{"formula": "sodium chloride (NaCl)", "case": "P = 1 GPa", "xc": "HSE06@PBE", "calculated smallest direct gap [eV]": 6.658, "lab value": "NaCl (Fm-3m) at ambient pressure: band gap 8.6 eV (298 K)"}
{"formula": "trigonal ZnCdMgO3", "sg": "P3m1", "xc": "PBE+D3(BJ)", "calculated smallest direct gap [eV]": 0.956}
{"formula": "trigonal Bi7AsSe4", "sg": "P3m1", "case": "shear strain of +3% between the [1-100] and [0001] directions", "xc": "r2SCAN+rVV10", "density of states within about 0.4 eV of the Fermi level [states/eV per atom]": 0.365}
{"formula": "orthorhombic NiCoGeSi", "sg": "Pmm2", "xc": "DFT (PBEsol)", "volume [Å³ per atom]": 12}
{"formula": "trigonal TaSi2C3", "sg": "P3m1", "xc": "DFT-LDA", "remark": "doubtful: it includes the strain energy of another functional's geometry", "formation energy [eV per atom]": 0.0}
{"formula": "Ru2GeSi", "sg": "P21", "case": "-1% biaxial strain in the (001) plane", "xc": "DFT (PBEsol)", "lattice constant a [Å]": 4.705, "lattice constant b [Å]": 4.713, "lattice constant c [Å]": 4.824, "density [g/cm³]": 9.404, "mean distance to the nearest neighbour [Å]": 2.404, "shortest distance from Ge to its first shell of neighbours [Å]": 2.427}
{"formula": "tetragonal CuBiSeO", "sg": "P4/nmm", "case": "-1% isotropic strain within the (110) plane", "xc": "DFT-LDA", "remark": "doubtful: the gap is so narrow that the bands may be inverted", "electron effective mass [electron masses]": 0.14}
{"formula": "trigonal InKBr2", "sg": "P-3m1", "xc": "PET-OMAD-S (machine-learned potential)", "lowest optical phonon at the zone centre (negative if imaginary) [cm⁻¹]": 39.45}
{"formula": "orthorhombic Fe2SrO3", "sg": "Cmmm", "xc": "DFT (PBEsol)", "density of states within about 0.2 eV of the Fermi level [states/eV per atom]": 0.756, "spin polarisation near the Fermi level [%]": -64.80}
{"formula": "InGa2Al2Sb5", "sg": "Imm2", "case": "at 2 GPa", "xc": "SCAN", "calculated smallest direct gap [eV]": 0.579}
{"formula": "trigonal AlGaCu2O4", "sg": "P-3m1", "xc": "MACE-MPA-0 (machine-learned potential)", "shear modulus (Hill average) [GPa]": 64.24, "Young's modulus (Hill average) [GPa]": 168.8, "elastic constant C11 [GPa]": 232.9, "elastic constant C12 [GPa]": 79.46, "elastic constant C13 [GPa]": 86.83, "elastic constant C33 [GPa]": 445.0}
{"formula": "hexagonal PbCdSi", "sg": "P63/mmc", "xc": "DFT (PBEsol)", "volume [Å³ per atom]": 23}